{"formula": "RhZn4Ga", "sg": "No. 15", "xc": "r2SCAN", "reflectance (450 nm) [%]": 53, "reflectance (550 nm) [%]": 59, "reflectance (633 nm) [%]": 60, "reflectance (650 nm) [%]": 60}
{"formula": "Ba2CuZn2", "sg": "C2/m", "xc": "r2SCAN", "reflectance (450 nm) [%]": 52, "reflectance (550 nm) [%]": 63, "reflectance (633 nm) [%]": 68, "reflectance (650 nm) [%]": 69}
{"formula": "LaCoGa2", "sg": "Cmcm", "xc": "r2SCAN", "reflectance (450 nm) [%]": 49, "reflectance (550 nm) [%]": 54, "reflectance (633 nm) [%]": 52, "reflectance (650 nm) [%]": 52}
{"formula": "Sr6Rh2Au", "sg": "No. 162", "xc": "r2SCAN", "reflectance (450 nm) [%]": 46, "reflectance (550 nm) [%]": 50, "reflectance (633 nm) [%]": 52, "reflectance (650 nm) [%]": 52}